First-principles data

HCHO adsorbate on the Si termination of hexagonal MoSi2(10-11) by rev-vdW-DF2 -> adsorption-induced change in zero-point energy 0.11 eV, net Bader charge of the adsorbate -1.36 e, ΔΦ_ads at an area of 1.07 nm² per adsorbate -0.24 eV, highest-frequency harmonic mode of the adsorbate 2983 cm⁻¹
PdSi(010) (MnP structure type) with a single C atom adsorbed per surface supercell, 137 Å² surface cell by r²SCAN -> mean Pd-C bond length between added atoms and substrate 2.32 Å, mean Si-C bond length between added atoms and substrate 1.81 Å
titanium silicocarbide MAX phase, r2SCAN structure by LAK + Boltzmann transport with a constant relaxation time (remark: the same calculation in r2SCAN missed its lab check on Hall coefficients for a constant mean free path) -> ordinary Hall coefficient R0 at 295 K in a weak field parallel to a (negative for electron-like carriers) -6.96 ×10⁻¹⁰ m³/C, low-field ordinary RH (295 K, H ∥ c) 0.424 ×10⁻¹⁰ m³/C, low-field ordinary Hall constant at 295 K, averaged over field directions (positive if hole-like) -4.50 ×10⁻¹⁰ m³/C
elementary step HI(ads) + O(ads) → OH(ads) + I(ads) on W(110) by harmonic transition-state theory on r²SCAN+rVV10//rev-vdW-DF2 (remark: the same calculation in rev-vdW-DF2 missed its lab check on barriers) -> base-10 logarithm of the per-site forward rate constant in s⁻¹ at 200 °C and unit coverages 10.8, base-10 logarithm of the per-site forward rate constant in s⁻¹ at 300 °C and unit coverages 11.1, base-10 logarithm of the per-site forward rate constant in s⁻¹ at 400 °C and unit coverages 11.4, base-10 logarithm of the per-site reverse rate constant in s⁻¹ at 300 °C and unit coverages 1.5
MoCl4* → MoCl3* + Cl* on Mo(110) precovered with 8.0 Cl/nm², 1.12 nm² cell by r²SCAN+rVV10//rev-vdW-DF2 (remark: the same calculation in rev-vdW-DF2 missed its lab check on clean surfaces' barriers; the barrier may be far too high, as the path may not begin at the reactant's lowest pose) -> difference in gas-referenced transition-state energy between the covered and clean surfaces (covered − clean) 5.56 eV
N on O's site in amorphous In-Ga-Zn oxide (In:Ga:Zn = 1:4:1), at an O site originally bonded to Ga at 1.81 Å, Ga at 1.93 Å, Ga at 1.94 Å by DD-PBE0 (remark: a learned potential made the glass; not checked against measurements, and a related check on crystals missed; a single hole may be bound too weakly; one site in one model) -> (+1/0) charge transition level below the CBM 1.57 eV, (+1/0) charge transition level above the VBM 2.77 eV
TaZn2 Laves phase by r²SCAN+rVV10//rev-vdW-DF2 (remark: not checked against measurements) -> ΔHf -0.17 eV/atom
polar orthorhombic (Pca21) HfO2, (101) film at -3% biaxial strain, uniform polarization reversal with oxygen crossing the cation planes, through Pbcm by r²SCAN+rVV10 (remark: this method missed its lab check; real films switch at far lower fields) -> intrinsic coercive field from the maximum slope of the switching path, forward 14.6 MV/cm, backward-switching intrinsic Ec, from the steepest gradient of the energy–polarization path 14.6 MV/cm
a-In–Ga–Zn–O with cation ratio In:Ga:Zn = 10:1:1, O atom (bonded to 3 In; 3.80 Å from the defect) at an O vacancy (charge 0; the missing O was bonded to 4 In; nearest metals In at 1.9 Å, In at 2.1 Å, In at 2.3 Å, In at 2.3 Å and In at 3.4 Å) by r²SCAN (remark: not checked against measurements; a learned potential made the glass; with the core hole its sign may differ) -> initial-state contribution to the O 1s binding energy shift from the average over O atoms in the defect-free film -0.31 eV, defect-induced initial-state shift in the O 1s binding energy of the same atom -0.19 eV
aqueous cleavage of the Si-Si bond of Si(NH2)3-SiH3 (a cluster model of silicon-rich nitride) by HF, 3 further explicit waters, etchant at 1 mol/L, associative path by LC-ωPBE-D3(BJ)/SMD//B3LYP-D4 (remark: this method missed its lab check) -> relative free energy ΔG of the adduct INT3 at 25 °C with the separated reactants as reference -62.4 kJ/mol, ΔG‡ of TS4 measured from the separated reactants (Si–F bond-forming step, 25 °C) -14.8 kJ/mol, ΔG of adduct intermediate IM4 with respect to the separate reactants at 25 °C -52.6 kJ/mol, Gibbs energy of the fifth transition state relative to the separated reactants (Si-Si breaks, 25 °C) -1.0 kJ/mol, Gibbs energy of the fifth intermediate relative to the separated reactants (with the bond broken and a new group on the center, 25 °C) -47.6 kJ/mol, Gibbs energy of the sixth transition state relative to the separated reactants (H transfer, 25 °C) -42.9 kJ/mol
two-atom system of uncharged Ti and Hf in free space, lowest electronic state found, spin-unrestricted by scalar-relativistic r²SCAN -> total spin squared ⟨S²⟩ at an interatomic distance of 0.3 Å 0.00, total spin squared ⟨S²⟩ at an interatomic distance of 0.35 Å 0.00, total spin squared ⟨S²⟩ at an interatomic distance of 0.4 Å 0.00, total spin squared ⟨S²⟩ at an interatomic distance of 0.45 Å 0.00, total spin squared ⟨S²⟩ at an interatomic distance of 0.5 Å 0.00, total spin squared ⟨S²⟩ at an interatomic distance of 0.6 Å 0.00
diamond cubic Si [Fd-3m], interstitial He, in the lowest form on its migration path by HSE06 (remark: the same calculation in r2SCAN missed its lab check) -> defect relaxation volume for q = 0 4.2 Å3
amorphous In-Ga-Zn oxide (In:Ga:Zn = 4:1:1), In atom (bonded to 5 O; 3.89 Å from the defect) at an O vacancy (charge 0; the missing O was bonded to 1 In, 1 Ga and 2 Zn; nearest metals Ga at 1.6 Å, In at 1.7 Å, Zn at 2.4 Å, Zn at 2.5 Å and Zn at 3.5 Å) by HSE06 on r²SCAN geometries (remark: such values missed their lab check, which had only other elements; a learned potential made the glass; the sign means little, as η is near 1) -> C_Q(¹¹⁵In) -250 MHz
otherwise adsorbate-free GaN(10-10) slab with an applied in-plane strain of +3.0%, reaction NH3(g) + CH3* → NH2* + CH4(g) (exchange with a surface group; the molecule's H atom bonds to the surface group's C atom, and the rest of the molecule stays on the surface) at a surface Ga atom, a neighbouring N bears H, 1.40 nm² cell by ωB97M-V//r²SCAN+rVV10 (remark: not checked against measurements) -> pre-reaction adsorption energy, negative when bound -1.57 eV, overall reaction energy, from separated reactants to separated products 0.14 eV, E_rxn with the gaseous product still adsorbed, relative to the separated reactants -0.23 eV, E_des (product) 0.37 eV
gaseous VS2, name: vanadium disulfide by ωB97M-V//ωB97X-D3(BJ) -> weight of V-centered 3d orbitals in the relaxed anion's excess-electron orbital 83 %, weight of S-centered 3p orbitals in the relaxed anion's excess-electron orbital 13 %, root-mean-square (RMS) radius of the orbital occupied by the extra electron in the geometry-optimized anion 1.2 Å
hydroxylated wz-ZnO(0001) (5.6 μ-OH nm⁻²), O atom (in C2H5O3Zn; bonded to 2 O) of the adsorbed product of the step O-ZnEt* + O3 → O-Zn(OOOEt)* (earlier: ZnEt2 binds at O-H and loses Et as C2H6), coverage 0.92 per nm² by r²SCAN ΔSCF on r²SCAN+rVV10 geometries (remark: its lab check passed, but had no case like this; the slab has an unscreened polarization field; the slab's own field lowers the top's lines by roughly 0.2 eV against the substrate's; the product may have lower forms) -> O 1s core-level shift excluding final-state screening, relative to the same line of the substrate 3.01 eV
Pca2₁ Hf0.5Zr0.5O2, (111) film at +1% biaxial strain, one quasi-random Hf16Zr16O64 cell, uniform polarization reversal with the polar and spacer layers swapping roles by r²SCAN+rVV10 -> average anion displacement relative to the cations 0.557 Å, average effective charge carried by an anion during switching -1.95 e
gaseous Nb(NtBu)(NEt2)3, name: (tert-butylimido)tris(diethylamido)niobium (TBTDEN) by ωB97M-V//ωB97X-D3(BJ) -> N 2p component of the MO emptied upon vertical ionization 78 %, H 1s component of the MO emptied upon vertical ionization 10 %, C 2p component of the MO emptied upon vertical ionization 8 %, r_rms of the orbital vacated on vertical ionisation 2.5 Å
alpha-quartz silicon dioxide, vanadium-for-Si substitution, charge -1, spin 1, about C2 symmetry, nucleus: Si with 4 O at 1.58 to 1.63 Å, 3.16 Å from the atom with the most spin, mean of 2 alike, the higher in isotropic coupling's size of 2 such by DD-PBE0 on HSE06 geometries -> Voronoi spin population of the atom 0.004 electrons
gas-phase ion-pair formation e⁻ + GaMe(nBu) → GaMe⁺ + nBu⁻ + e⁻ by B2GP-PLYP-D3(BJ)//ωB97X-D3(BJ) (remark: not checked against measurements) -> thermodynamic threshold energy at 0 K 9.12 eV
vacant In site with hydrogen introduced, located close to where amorphous Al2O3 meets the (001) face of bixbyite In2O3, 3.7 Å into the bixbyite In2O3 from interface 1 by HSE06 (remark: one site in one model; this method missed its lab check) -> isotropic 17O hyperfine parameter at the most spin-polarized atom in charge state -1 -50.8 MHz
bare β-Si3N4(10-10), etch step HBr(g) → Br (on 1 Si) + H (on 1 N) (HBr splitting its H-Br bond, starting over Si and N), 1.32 nm² cell by r²SCAN+rVV10 (remark: the product has a lower form) -> calculated band gap of the thin slab with adsorbed products, including surface states 1.90 eV
reaction CH3CH* + O* → CH3C* + OH* on the Rh(211) surface by RPBE//rev-vdW-DF2 -> activation barrier with respect to the separately adsorbed reactants 1.46 eV
third intermediate in the aqueous cleavage of the Si-O bond of SiF3-OPO(OH)2 (a cluster model of phosphosilicate glass) by HF, 3 further explicit waters, etchant at 1 mol/L, associative path; at this point: adduct by ωB97M-V/SMD//B3LYP-D4 -> Wiberg bond order between the central Si and the leaving O 0.33, IAO charge on the central Si atom 2.01 e, charge of the departing O atom in the intrinsic atomic orbital basis -0.84 e
RuAl [Pm-3m], free-standing 1.04 nm thick (100) film, 7 atomic layers, both faces Al-terminated, with 5.6 Cl atoms/nm² adsorbed in an ordered layer on the top face, 300 K, current along [010] by r²SCAN (remark: not checked against measurements) -> ballistic-limit G/W 10.1 G₀/nm, ballistic conductance per unit cross-sectional area 0.752 ×10¹⁵ S/m², area-normalized ballistic conductance relative to bulk 0.594, CRTA conductivity divided by the bulk value at identical τ 0.482, ballistic conductance relative to the clean film along the same crystal direction 0.996
two-atom system of uncharged Se and I in free space, lowest electronic state found, relative to the separate atoms by scalar-relativistic ωB97M-V (remark: not checked against measurements) -> two-body interaction energy at 0.7 Å separation 892.7 eV, two-body interaction energy at 0.8 Å separation 543.5 eV, two-body interaction energy at 0.9 Å separation 336.8 eV, two-body interaction energy at 1 Å separation 216.1 eV, two-body interaction energy at 1.1 Å separation 143.1 eV, two-body interaction energy at 1.2 Å separation 96.38 eV
the reaction NCCHO* → HCO* + CN* on Cu(111) by harmonic transition-state theory on rev-vdW-DF2 (remark: this method missed its lab check on barriers) -> 200 °C forward rate constant, log10(k/s⁻¹) 4.9, 300 °C forward rate constant, log10(k/s⁻¹) 6.3, 400 °C forward rate constant, log10(k/s⁻¹) 7.3, base-10 logarithm of the per-site reverse rate constant in s⁻¹ at 300 °C and unit coverages 5.8, log10 of the reactive sticking probability at 300 °C -4.7
gas-phase reaction SnH3(CF3) → SnH2 + CHF3 by transition-state theory on ωB97M(2)//PBE0-D3(BJ) (remark: not checked against measurements) -> log10 of the high-pressure-limit rate constant in s⁻¹ at 200 °C -13.0, log10 of the high-pressure-limit rate constant in s⁻¹ at 300 °C -8.3, log10 of the high-pressure-limit rate constant in s⁻¹ at 400 °C -5.0
In segregated to the coincidence interface between Cu(111) and Ru(0001), one solute atom per 0.72 nm², matched at 13:12 surface cells, rotated by 16.1°, Ru strained by -2.7% and -2.7% by RPBE (remark: not checked against measurements; an idealized interface, with no sites tried inside the Ru) -> solute segregation energy to the lowest-energy site from a substitutional site in bulk Cu (negative if bound) -0.34 eV
extra H atom at the dangling bond of a C atom bound to three Si atoms near the interface of SiO2 on the (0001) and (000-1) faces of 4H-SiC, 1.0 Å into the 4H-SiC from interface 2, the C face, (000-1), of 4H-SiC against SiO2 by r²SCAN (remark: one site in one model; this method missed its lab check) -> relaxed C-H bond length, charge 0 1.097 Å, harmonic C-H stretch frequency at charge 0 3039 cm⁻¹, fundamental C-H stretch frequency (anharmonic), charge state 0 2923 cm⁻¹, harmonic C–²H stretching frequency, charge state 0 2232 cm⁻¹, anharmonic C-deuterium stretching vibrational frequency in the 0 charge state 2168 cm⁻¹
amorphous InGaZnO4 with a low mass density of 5.53 g cm⁻³, Zn atom (bonded to 4 O; 3.27 Å from the defect) at an O vacancy holding one H (charge -1; as H on metal; the missing O was bonded to 1 In and 2 Zn; nearest metals Zn at 1.2 Å, In at 1.9 Å, Zn at 2.1 Å, Ga at 3.1 Å and Zn at 3.7 Å) by r²SCAN (remark: such values missed their lab check; a learned potential made the glass; metals trap two of the electrons, and in HSE06 such forms are almost never as stable as charge +1; includes a lasting rearrangement of the glass) -> ⁶⁷Zn quadrupole coupling constant (C_Q) 32.0 MHz, electric field gradient asymmetry parameter 0.10
the reaction CNH* → NH* + C* on Mo/N-terminated β-Mo2N(001) by optB88-vdW//rev-vdW-DF2 (remark: not checked against measurements; the program warned about an electronic state) -> energy change of the surface reaction, each species adsorbed on its own -1.17 eV